Computed values

| Formula | Symmetry | Method | Result |
|---|---|---|---|
| Li2MgSe2 | P-3m1 | r2SCAN+rVV10 | minimum optical vibrational frequency 104 cm⁻¹; highest phonon frequency at Γ with the non-analytical term correction 400 cm⁻¹; total hyperbolic bandwidth 158 cm⁻¹ |
| Ba2I2Te | R-3m | r2SCAN+rVV10 | minimum optical vibrational frequency 41 cm⁻¹; highest phonon frequency 135 cm⁻¹ |